Within PBEsol+DMFT, a (101)-oriented film of Co2Fe2Pd (≈11-Å-thick layer with the outermost Co substituted by Ir, indices in the ordered crystal's lattice basis) is found to have a maximum dynamically screened moment of a d shell in the paramagnetic state of 2.751 Bohr magnetons and a largest instantaneous d-shell moment m_inst of 2.911 Bohr magnetons.

tetragonal NPtScTi2 (I4/mcm) was studied in PET-OMAD-S (machine-learned potential), where its volume equals 14.1 Å³ per atom.

an orthorhombic MoRh2(100) slab (Pnma) (9.4-Å-thick slab) was studied in GGA-PBEsol, where its work function φ equals 4.79 eV.

a tetragonal CuFe4Rh5(101) slab (P4/mmm) (8.8-Å-thick slab) was studied in HISS, where its electronic density of states near the Fermi level (within about 0.2 eV) equals 0.193 states/eV per atom, its near-EF spin polarization equals -5.35 % and its largest atomic spin magnetic moment equals 3.731 Bohr magnetons.

Tellurium substituting for bromine (Te_Br) in rhombohedral BrCa4IN2 (R-3m) (substituted fraction x = 1/4) was studied in GGA-PBEsol (remark: doubtful: the moment doesn't fit the electron count, so bands are partly filled on this k-mesh), where its cell spin magnetic moment equals 0.555 Bohr magnetons and its largest atomic spin magnetic moment equals 0.131 Bohr magnetons.

Within MACE-MPA-0 (machine-learned potential), a cubic AgLaYZn(110) slab (F-43m) (15.5-Å-thick slab) is found to have an E_surf of 0.79 J m-2.

Within PET-OMat-S (machine-learned potential), tetragonal Fe5NbV4 (P4/mmm) (remark: without LO-TO splitting) is found to have a highest Γ-point phonon frequency of 319 cm⁻¹.

Within PET-OMat-S (machine-learned potential), Pd substituting for Ni (next to 2 Fe, 2 Mn and 8 Ni) in MnFeNi6 (P4/mmm) (1 in 24) is found to have a substitution energy E_sub of 0.14 eV.

A (110)-oriented film of Cu2Mg3Rh (ca. 9 Å thick, outermost magnesium exchanged for zinc) was studied in WC, where its work function φ equals 4.31 eV.

Within r²SCAN, a neutral phosphorus vacancy (V_P) (next to 4 Ga) in triclinic AlAs3Ga4P2 (P1) (30-atom host supercell) is found to have an average nearest-neighbor outward relaxation at the defect site of -0.185 Å and a greatest distance moved by any host atom of 0.755 Å.

A neutral zirconium vacancy (V_Zr) (site 1 of 2) in orthorhombic SnZr2 (Pnma) (supercell size: 24 atoms, chemical potential limit: Zr-rich) was studied in r²SCAN, where its formation energy E_f equals 2.27 eV.

Within SG4, the (110) surface of SrHN (Pnma) (10.4 Å film) is found to have a VBM depth below vacuum of 2.82 eV.